DFT results

We ran CAM-B3LYP on PbO₂ in Pnnm (remark: doubtful) and found that its calculated energy band gap is 2.5 eV. In experiments on PbO2 (β, P42/mnm), the optical gap is 1.7 eV.
When VZnAgO₄ in I4̄ (+1.6% biaxial strain in (100), no Poisson relaxation) is calculated with hybrid DFT (HSE06), the calculated energy band gap is 4.0 eV.
We ran DFT-PBEsol on BaCaCdO3 in Cmcm and found that its calculated energy band gap is 2.1 eV.
When Al₄NPAs₂ in Pm (in the unit cell of Ga₄NPAs₂) is calculated with hybrid DFT (HSE06), the calculated energy band gap is 0.4 eV.
We ran DFT (LDA) on Al₃Co₃VNb₂Li₃ in Imm2 and found that its calculated energy band gap is 0.2 eV.
We ran hybrid DFT (HSE06) on LiRh₂Zr in P4/mmm (shear strain of +1.2% between the [110] and [001] directions) and found that its calculated energy band gap is 0.0 eV.
We ran GW (G0W0 from HSE06) on Sc6AlN7 in R-3 and found that its calculated energy band gap is 1.4 eV.
We ran rMS-RPBEl on Lu3AgO6 in P2/m and found that its calculated energy band gap is 1.1 eV.